Computed values

Within DFT (r2SCAN), sodium zirconium oxide (NaZrO₃) (C2/m, no. 12) is found to have a cell volume per atom of 13.3 Å³ per atom. Within DFT (PBEsol), rubidium lithium thorium oxide (Rb₂Li₂ThO₄) (C2/m, no. 12) (biaxially strained by +1.5% in the (010) plane) is found to have a theoretical E_gap of 3.45 eV. Ta₄CuNiAl₄ intermetallic (Amm2, no. 38) was studied in mBEEF (remark: doubtful: it includes the strain energy of another functional's geometry), where its ΔH_f equals -0.29 eV atom⁻¹. GeSeH₂ (Cm, no. 8) was studied in hybrid DFT (HSE06), where its theoretical E_gap equals 2.79 eV.